1. a Ge dangling bond (backed by two Ge and one O) near the interface of GeO2 on Ge(001), 0.9 Å into the Ge from interface 1, total charge 0, reaction: among the atoms of Ge-H + HCl, a step that breaks Ge-H and O-H and forms Ge-Cl and H-H: r2SCAN+rVV10 (remark: one path at one site in one model; the products have a lower arrangement; not checked against measurements) energy of the final state relative to the neutral passivated site alone and HCl in the gas 0.97 eV